DFT results

Calculations on monoclinic CuAsTe2 (#12) with r2SCAN+rVV10 yield an atomic volume of 27.0 Å^3/atom.
Calculations on monoclinic CrNbO4 (#13) with r2SCAN yield an atomic volume of 12.0 Å^3/atom.
With HSE06, we obtain for monoclinic IrSiS (#14) an atomic volume of 15.7 Å^3/atom.
Calculations on trigonal NaLiZnS2 (#156) with r2SCAN yield an atomic volume of 18.1 Å^3/atom.